The recoil ejection of F from the surface of slab of Si(100)-(2×1) with each dimer atom capped by one H and 1.7 caps per nm² subsequently exchanged for F (F knocked outward at 0° to the surface normal, no atom higher, 1 F-Si bond to the substrate, 1.18 nm² supercell at 0 K) was studied in r²SCAN (remark: this method missed its lab check on differences between elements' cohesive energies), where its ΔE for removal of neutral F to infinity (all atoms frozen) equals 5.82 eV.
The recoil ejection of GeH from the surface of (100) face of Si$_{0.5}$Ge$_{0.5}$ with a dimer reconstruction of 2×1 periodicity and one chemisorbed hydrogen per dimer atom (kick along the outward normal to the group GeH as a whole, which has 2 Ge-Ge and 1 Ge-Si bonds to the surface and whose Ge lies 1.45 Å below the highest atom, 1.22 nm² cell at 0 K) was studied in PBEsol on r2SCAN geometries (remark: not checked against measurements), where its energy to remove a neutral GeH fragment to infinity without any relaxation equals 6.09 eV.